ScInTe2H2 (space group Pmm2), on the lattice of ScGaTe2H2; PBEsol; average nearest-neighbour interatomic distance: 2.249 Å; ⟨d⟩ from the In site to its 2 NNs: 1.910 Å
Ti5C2N3 (space group R-3m, No. 166), +2% (0001) biaxial strain, out-of-plane dimension fixed; PBEsol; average nearest-neighbour interatomic distance: 2.135 Å; minimum distance from Ti to its nearest neighbors: 2.127 Å; longest Ti bond length in the first coordination shell: 2.176 Å
SrCo2Ge2 (space group I4/mmm, No. 139), with the lattice vectors of LaCo2Ge2; PBEsol; average nearest-neighbour interatomic distance: 2.487 Å; ⟨d⟩ from the Sr site to its 16 NNs: 3.214 Å
TiGeSiO6 (space group P2, No. 3), uniaxial ε_[001] = -3.6%, ε⊥ = 0; r2SCAN; average nearest-neighbour interatomic distance: 1.663 Å; minimum distance from O to its nearest neighbors: 1.602 Å; longest O bond length in the first coordination shell: 1.795 Å